Simulation summary

the gas-phase reaction Al(CH3CH(CH3)O)(CH3)2 + HOSiH2OSiH2OH → Al(OSiH2OSiH2OH)(CH3CH(CH3)O)(CH3) + CH4 (second reactant: a molecular model of a pair of neighbouring silanols; surface modeled: silica) was studied in ωB97X-D3(BJ), where its H-O Mayer bond order (longer reacting bond in the second reactant) equals 0.93.